We ran r²SCAN with HSE06 band edges on iron incorporated on the indium sublattice in tetragonal ordered In0.5Al0.5P (P-4m2, tetragonal) (growth conditions chosen to minimise the dopant's formation energy, chemical potentials of -0.14 eV (Fe) and 0 eV (In) referenced to the elements) (remark: the defect may not keep this charge in a larger cell; not checked against measurements) and found that its defect formation energy at the valence band maximum (q = +1) is 1.53 eV. We ran rev-vdW-DF2 on an ordered monolayer of the thiol C10H5F17S (R-SH → RS* + H*, R = 1H,1H,2H,2H-perfluorodecyl, H* on a surface anion) on uncovered β-Ga2O3 (010) surface (areal density 1.46 nm⁻², 1-molecule supercell) (remark: this kind of calculation missed its lab check; such tilts were far too large) and found that its off-normal tilt of the molecular chains is 72 °. We ran HSE06-D3(BJ)//r²SCAN+rVV10 on the reaction O-SiH(NMe2)2* + NH3 → O-Si(NH2)(NMe2)2* + H2 (co-reactant's ligand exchange; following O-H* + SiH(NMe2)3 → O-SiH(NMe2)2* + HNMe2; the grafted Si is bonded to one O of the surface) on α-cristobalite SiO2(101) with a single-silanol density of 4.9 nm⁻² (1.63 nm² surface cell) (remark: not checked against measurements) and found that its energy change on reactant adsorption (adsorbed minus separated) is -0.65 eV, its energy of the separated products relative to the separated reactants is -0.57 eV, its reaction energy from separated reactants to separated products at the most favorable site found is -0.67 eV and its energy of the adsorbed products relative to the separated reactants, prior to desorption is -0.15 eV. When an O-vacancy defect close to the Al2O3-on-InP(001) interface (InP termination: In) (4.6 Å into the amorphous Al2O3 from interface 1, the upper cation-terminated (001) face of InP against Al2O3, at a site bonded to 3 Al) is calculated with HSE06 hybrid DFT (remark: one site in one model), the net spin magnetic moment in charge state 0 is 0.00 Bohr magnetons and the shortest distance between Al atoms on opposite sides of the vacancy, charge state 0 is 3.03 Å. When vacancy-mediated rhodium diffusion in hexagonal Ti (P63/mmc, hexagonal) (occupying the Ti lattice site, associated with a missing Ti atom) is calculated with r2SCAN meta-GGA (remark: this method missed its lab check on differences between solutes; a lower path may be missing), the activation energy of diffusion with equilibrium vacancies is 2.83 eV and the extrinsic diffusion activation energy (fixed vacancy concentration) is 0.49 eV. When interstitial arsenic (As_i) diffusion in zinc-blende SZn (path: the lowest for long-range travel, charge -1) is calculated with DFT (PBEsol) (remark: not checked against measurements), the migration barrier is 0.44 eV. When a shorted capacitor of wurtzite Al0.67Sc0.33N (0001) between Mo(110) electrodes (8 cation planes thick, ordered alloy with zigzag chains of the rarer cation, bcc Mo strained to fit the film, abrupt single-domain model, with Al in place of the metal of the electrode's first plane at its top interface, polarized away from the top interface, planes counted from the interface that the polarization points away from) is calculated with r²SCAN+rVV10 (remark: not checked against measurements; an electrode reconstructed), the LDOS at E_F (cation plane 1) is 0.044 per eV per cation, the LDOS at E_F (cation plane 2) is 0.0033 per eV per cation, the LDOS at E_F (cation plane 3) is 0.00090 per eV per cation, the LDOS at E_F (cation plane 4) is 0.00015 per eV per cation, the LDOS at E_F (cation plane 5) is 0.00028 per eV per cation and the LDOS at E_F (cation plane 6) is 0.0013 per eV per cation. We ran r²SCAN on HSE06 geometries on a pair made of indium incorporated on the hafnium sublattice and zirconium incorporated on the hafnium sublattice in monoclinic HfO2 (charge +1, spin 1, about C1 symmetry, nucleus: Zr with 7 O at 2.04 to 2.22 Å, part of the defect, 2.15 Å from the atom with the most spin) (remark: the sign means little, as η is near 1) and found that its e²qQ/h (⁹¹Zr) is -6.95 MHz. We ran LAK on r²SCAN geometries on an O atom (bonded to 2 Ga and 1 Zn; 2.01 Å from the defect) at interstitial H (charge -1; as a hydroxyl; nearest metals Ga at 2.5 Å, Ga at 2.8 Å, Ga at 2.8 Å, Ga at 2.8 Å and Zn at 3.2 Å) in amorphous GaZnO_x (Ga/Zn = 5/1) (remark: such values missed their lab check; a learned potential made the glass; metals trap two of the electrons) and found that its ¹⁷O quadrupolar coupling constant C_Q is 3.02 MHz. We ran LAK on r²SCAN geometries on a Zn atom (bonded to 3 O and 1 H; to 4 O without the defect; 1.88 Å from the defect) at an O vacancy holding one H (charge -1; as H on metal; the missing O was bonded to 1 In, 2 Ga and 1 Zn; nearest metals Ga at 1.6 Å, Ga at 1.6 Å, Zn at 2.1 Å, In at 2.1 Å and In at 3.7 Å) in a-InGaZnO (In:Ga:Zn = 2:1:1) (remark: such values missed their lab check; a learned potential made the glass; it may ionize in a larger cell; metals trap two of the electrons, and in HSE06 such forms are almost never as stable as charge +1) and found that its ⁶⁷Zn quadrupole coupling C_Q (eQV_zz/h) is 33.9 MHz. When the solute Co on the (111) surface of Cu (Fm-3m) (unreconstructed, with the B step (close-packed, with a triangular microfacet), on the vicinal (332) surface with terraces 11.7 Å wide, one Co per 7.6 Å of step, with Co in place of a top-layer Cu atom at the step's foot) is calculated with RPBE on rescaled PBEsol geometries, the Co magnetic moment is 1.5 Bohr magnetons. We ran r²SCAN ΔSCF on r²SCAN+rVV10 geometries on an F atom (bonded to Ga of the surface; F-surface Ga 1.77 Å) of reacted NF3 (split into FN (on As and Ga) and 2 × F (on Ga)) on bare GaAs(110) (coverage 0.74 per nm²) (remark: not checked against measurements; other products may be lower) and found that its E_B(F 1s) − E_B(F 1s, F bonded to N in NF3 gas) is -6.75 eV, its initial-state component of the F 1s binding energy shift with respect to F bound to N in gaseous NF3 is -4.28 eV and its final-state contribution to the F 1s core-level shift relative to F bonded to N in gas-phase NF3 is -2.47 eV.